Within r²SCAN, AcB2P2O2N5 (Pmn21) is found to have a volume of 10.0 Å³/atom.
NaAl2F7 (Imma) (ion: Na, by: vacancy, directions: 1) was studied in a learned potential (on structures that it relaxed and DFT didn't), where its migration barrier for Na by vacancies, by a learned potential equals 0.28 eV.